Ti<sub>2</sub>YS (R3m) by SevenNet-l3i5 (machine-learned potential) → formation enthalpy -0.7 eV per atom
ZnIn<sub>2</sub>Se<sub>4</sub> (zinc indium selenide) (R3m) by rVV10 → formation enthalpy -0.5 eV per atom
Mg6GeO8 (Fm-3m) by LDA (remark: doubtful: it includes the strain energy of another functional's geometry) → formation enthalpy -2.9 eV per atom
NaIrTe<sub>2</sub> (P-3m1) by HSE06 → formation enthalpy -0.7 eV per atom
Ca<sub>2</sub>Zr<sub>3</sub>O<sub>8</sub> (C2/m) by LDA → formation enthalpy -3.7 eV per atom
BaMgGe (Pnma) by SevenNet-0 (machine-learned potential) → formation enthalpy -0.5 eV per atom
Sc4O4I3Br (Cm) by r2SCAN+D3(BJ)-ATM → formation enthalpy -3.0 eV per atom
NaCdPTe<sub>4</sub> (I-4) by PBEsol → formation enthalpy -0.1 eV per atom
BaSrGa<sub>2</sub>Sn<sub>2</sub> (P4mm) by BEEF-vdW → formation enthalpy -0.4 eV per atom
CsNaGe<sub>2</sub>F<sub>6</sub> (Pm) by PBEsol → formation enthalpy -2.4 eV per atom
Rb2HfClBr5 (I4mm) by PBEsol → formation enthalpy -1.8 eV per atom
Ca<sub>3</sub>NbSn<sub>2</sub>O<sub>9</sub> (P-3m1) by PBEsol → formation enthalpy -2.3 eV per atom
In<sub>4</sub>GaP<sub>3</sub>Bi<sub>2</sub> (Imm2) by PBEsol → formation enthalpy 0.0 eV per atom
InB<sub>3</sub>Sb<sub>4</sub> (P-4m2) by LDA (remark: doubtful: it includes the strain energy of another functional's geometry) → formation enthalpy 0.4 eV per atom
NaCdBi (F-43m) by PET-MAD-S 1.6 (machine-learned potential) → formation enthalpy -0.3 eV per atom
Ga<sub>3</sub>AlSbAs<sub>3</sub> (Pm) by r2SCAN+rVV10 → formation enthalpy -0.4 eV per atom
ordered Sc<sub>0.875</sub>In<sub>0.125</sub>N (P4/mmm) by LDA (remark: doubtful: it includes the strain energy of another functional's geometry) → formation enthalpy -2.0 eV per atom
NbSi (Cmcm) by r2SCAN+rVV10 (remark: doubtful: it includes the strain energy of another functional's geometry) → formation enthalpy -0.6 eV per atom
TiRhSn (P6<sub>3</sub>/mmc) by PBEsol+SOC → formation enthalpy -0.6 eV per atom
CaCdBr<sub>2</sub> (R-3m) by MS-PBEl (remark: doubtful: it relaxed to a cell whose proportions differ from the given one's by over 8%) → formation enthalpy -1.4 eV per atom
MnPdNi2 (P4/mmm) by RPA@PBEsol (remark: doubtful: it includes the strain energy of another functional's geometry) → formation enthalpy -0.2 eV per atom
HfAgSn (P6<sub>3</sub>mc) by HSE06 (remark: doubtful: it includes the strain energy of another functional's geometry) → formation enthalpy -0.2 eV per atom
SbGa<sub>3</sub>Se<sub>4</sub>S<sub>2</sub> (Cm) by HSE06 → formation enthalpy -0.5 eV per atom
CaTl2Te4 (Cccm) by PBEsol → formation enthalpy -0.5 eV per atom
NaAgZnSiTe4 (I-4) by PET-OMat-S (machine-learned potential) → formation enthalpy -0.4 eV per atom
AlYSn<sub>2</sub> (I4/mmm) by r2SCAN → formation enthalpy -0.4 eV per atom
SrIn2P2 (P63/mmc) by LDA → formation enthalpy -0.7 eV per atom
NbOBr2 (C2) by LDA → formation enthalpy -1.9 eV per atom
MoPtAl2 (P4/mmm) by PET-MAD-S 1.6 (machine-learned potential) (remark: doubtful: it relaxed to a cell whose proportions differ from the given one's by over 8%) → formation enthalpy -0.6 eV per atom
Cs<sub>2</sub>K<sub>2</sub>BeAs<sub>2</sub> (R-3m) by SCAN → formation enthalpy -0.5 eV per atom
ZrSnO<sub>4</sub> (P2<sub>1</sub>2<sub>1</sub>2<sub>1</sub>) by N12 (remark: doubtful: it includes the strain energy of another functional's geometry) → formation enthalpy -2.5 eV per atom
Ag<sub>8</sub>Al (I4/mmm) by r2SCAN → formation enthalpy 0.0 eV per atom